Compound; Space group; Method; Result; experimental value
VSe (vanadium monoselenide); P6_3/mmc, hexagonal; r2SCAN; "largest atom-resolved magnetic moment 2.39 μB; volume magnetization μ_0M 0.00 T; energy of the lowest non-ferromagnetic order relative to the ferromagnetic state -240 meV per magnetic atom"; -
NiFeO5As; Imma, orthorhombic; a test of r2SCAN+U's magnetic order (no splitting calculated); average altermagnetic spin splitting (HSE06) 0.000 eV; -
Sn3AgSbTe5; Cm, monoclinic; HSE06; theoretical lowest direct bandgap 0.42 eV; -
high-temperature trivanadium pentoxide; -; r2SCAN+U; "ρ 4.72 g/cm³; total density of states (TDOS) at E_F 0.12 per eV per atom"; V3O5 (Magnéli phase, P2/c): density 4.76 g/cm³
Tl3SbS3; R3m; HSE06; theoretical band gap E_g 1.93 eV; band gap 1.8 eV
Be2PN3; Cc, monoclinic; PBE; average volume per atom 7.9 Å³ per atom; -
Hg2P2Se6; C2/c, monoclinic; r2SCAN; "ρ 5.54 g/cm³; formation energy with respect to competing phases 6 meV per atom; atomization energy per atom 2.48 eV per atom"; density 6.05 g/cm³ (monoclinic, directly measured, not X-ray)
K2CS3·2H2O; P1, triclinic; r2SCAN; formation energy with respect to competing phases 61 meV per atom; -
Hf2O(BO3)2; Immm; PBE; average volume per atom 12.7 Å³ per atom; -
Fe3Mn3GeAs2; P-62m, hexagonal; r2SCAN; E_f -0.19 eV per atom; -
ReNiO4; Cmmm, orthorhombic; PBE; "largest atom-resolved magnetic moment 1.22 μB; volume magnetization μ_0M 0.00 T; Fermi-level spin polarization magnitude 0.0 %; energy of the lowest non-ferromagnetic order relative to the ferromagnetic state -66 meV per magnetic atom"; -
sulvanite-type copper tantalum sulfide; P-43m, cubic; r2SCAN+rVV10; average volume per atom 20.2 Å³ per atom; -